DFT results

Formula  Case  Theory  Remark  Result
oxygen vacancy with incorporated nitrogen near the interface between amorphous Al2O3 and the amorphous InGa3Zn2O8 beneath it  0.3 Å from interface 1 on the amorphous InGa3Zn2O8 side  HISS  one site in one model; includes a wider rearrangement of the stack; a lower structure may be missing; a nearby site is lower; a lower state of another sort isn't counted; not checked against measurements  DFT reaction energy of passivation against N2 molecules, E_F at mid-gap in amorphous InGa3Zn2O8 (negative values exothermic) 2.25 eV; passivation reaction energy at the midgap Fermi level of amorphous InGa3Zn2O8, NH3 consumed and 3/2 H2 formed (negative if exothermic) 3.48 eV
oxygen vacancy with incorporated nitrogen near the interface between amorphous Al2O3 and the amorphous InGaZnO4 beneath it  0.4 Å from interface 2 on the amorphous Al2O3 side  hybrid DFT (HSE06)  one site in one model; includes a wider rearrangement of the stack; an unsure charge correction; a lower structure may be missing; not checked against measurements  DFT reaction energy of passivation against N2 molecules, E_F at mid-gap in amorphous InGaZnO4 (negative values exothermic) 1.54 eV; passivation reaction energy at the midgap Fermi level of amorphous InGaZnO4, NH3 consumed and 3/2 H2 formed (negative if exothermic) 2.65 eV
oxygen vacancy with incorporated nitrogen near the interface between amorphous Al2O3 and the amorphous In3GaZn2O8 beneath it  6.7 Å from interface 2 on the amorphous In3GaZn2O8 side  DFT (r2SCAN)  one site in one model; the defect moves or rebonds away from this site; a lower structure may be missing; includes a wider rearrangement of the stack; an unsure charge correction; not checked against measurements  DFT reaction energy of passivation against N2 molecules, E_F at mid-gap in amorphous In3GaZn2O8 (negative values exothermic) 3.29 eV; passivation reaction energy at the midgap Fermi level of amorphous In3GaZn2O8, NH3 consumed and 3/2 H2 formed (negative if exothermic) 4.28 eV
oxygen vacancy after N addition in the near-interface region of Al2O3 (amorphous) on In2O3(001) (bixbyite)  1.9 Å from interface 1 on the amorphous Al2O3 side  HISS  one site in one model; includes a wider rearrangement of the stack; a lower structure may be missing; not checked against measurements  energy of the passivation reaction (products minus reactants), with the atomic chemical potential set by N2 molecules and E_F at the centre of the gap of bixbyite In2O3 3.96 eV; passivation reaction energy (negative if exothermic) from NH3, releasing 3/2 H2 (Fermi level at mid-gap of bixbyite In2O3) 5.18 eV
an O vacancy with added N near the interface of amorphous Al2O3 on amorphous SiO2  1.2 Å into the amorphous Al2O3 from interface 1  hybrid DFT (HSE06)  one site in one model; a nearby site is lower; a lower state of another sort isn't counted; includes a wider rearrangement of the stack; a lower structure may be missing; not checked against measurements  DFT reaction energy of passivation against N2 molecules, E_F at mid-gap in amorphous Al2O3 (negative values exothermic) 0.05 eV; passivation reaction energy at the midgap Fermi level of amorphous Al2O3, NH3 consumed and 3/2 H2 formed (negative if exothermic) 1.16 eV
oxygen vacancy with incorporated nitrogen near the interface between amorphous HfO2 and the amorphous In2O3 beneath it  2.4 Å from interface 1 on the amorphous In2O3 side  DFT (r2SCAN)  one site in one model; a lower structure may be missing; includes a wider rearrangement of the stack; not checked against measurements  DFT reaction energy of passivation against N2 molecules, E_F at mid-gap in amorphous In2O3 (negative values exothermic) 2.02 eV; passivation reaction energy at the midgap Fermi level of amorphous In2O3, NH3 consumed and 3/2 H2 formed (negative if exothermic) 3.01 eV
oxygen vacancy with incorporated nitrogen near the interface between amorphous HfO2 and the amorphous InGa3Zn2O8 beneath it  6.3 Å from interface 1 on the amorphous InGa3Zn2O8 side  DFT (r2SCAN)  one site in one model; a nearby site is lower; a lower state of another sort isn't counted; a lower structure may be missing; not checked against measurements  DFT reaction energy of passivation against N2 molecules, E_F at mid-gap in amorphous InGa3Zn2O8 (negative values exothermic) 1.12 eV; passivation reaction energy at the midgap Fermi level of amorphous InGa3Zn2O8, NH3 consumed and 3/2 H2 formed (negative if exothermic) 2.11 eV
oxygen vacancy with incorporated nitrogen near the interface between amorphous HfO2 and the amorphous InGaZn4O7 beneath it  0.2 Å from interface 1 on the amorphous HfO2 side  DFT (r2SCAN)  one site in one model; the defect moves or rebonds away from this site; a lower structure may be missing; includes a wider rearrangement of the stack; not checked against measurements  DFT reaction energy of passivation against N2 molecules, E_F at mid-gap in amorphous InGaZn4O7 (negative values exothermic) 4.41 eV; passivation reaction energy at the midgap Fermi level of amorphous InGaZn4O7, NH3 consumed and 3/2 H2 formed (negative if exothermic) 5.40 eV
oxygen vacancy with incorporated nitrogen near the interface between amorphous Al2O3 and the amorphous InGaZn4O7 beneath it  0.2 Å from interface 2 on the amorphous InGaZn4O7 side  DFT (r2SCAN)  one site in one model; a lower structure may be missing; not checked against measurements  DFT reaction energy of passivation against N2 molecules, E_F at mid-gap in amorphous InGaZn4O7 (negative values exothermic) 1.97 eV; passivation reaction energy at the midgap Fermi level of amorphous InGaZn4O7, NH3 consumed and 3/2 H2 formed (negative if exothermic) 2.96 eV
oxygen vacancy with incorporated nitrogen near the interface between amorphous SiO2 and the amorphous InGaZnO4 beneath it  3.3 Å from interface 1 on the amorphous InGaZnO4 side  hybrid DFT (HSE06)  one site in one model; includes a wider rearrangement of the stack; a lower structure may be missing; the passivant doesn't stay bonded at the defect; an unsure charge correction; its depth differs with its charge; not checked against measurements  DFT reaction energy of passivation against N2 molecules, E_F at mid-gap in amorphous InGaZnO4 (negative values exothermic) 1.03 eV; passivation reaction energy at the midgap Fermi level of amorphous InGaZnO4, NH3 consumed and 3/2 H2 formed (negative if exothermic) 2.15 eV
a regular Si-Si bond with added N near the interface of nitrided SiO2 on Si(001)  1.2 Å into the Si from interface 1  DFT (r2SCAN)  one site in one model; not checked against measurements  ΔE_pass (molecular N2 reference, E_F at Si midgap, negative if exothermic) -0.42 eV; ΔE_rxn for passivation (NH3 in, 3/2 H2 out, E_F at Si midgap, neg. = exothermic) 0.57 eV
oxygen vacancy with incorporated nitrogen near the interface between amorphous HfO2 and the amorphous In3GaZn2O8 beneath it  2.9 Å from interface 1 on the amorphous In3GaZn2O8 side  DFT (r2SCAN)  one site in one model; includes a wider rearrangement of the stack; a lower structure may be missing; not checked against measurements  DFT reaction energy of passivation against N2 molecules, E_F at mid-gap in amorphous In3GaZn2O8 (negative values exothermic) 3.19 eV; passivation reaction energy at the midgap Fermi level of amorphous In3GaZn2O8, NH3 consumed and 3/2 H2 formed (negative if exothermic) 4.18 eV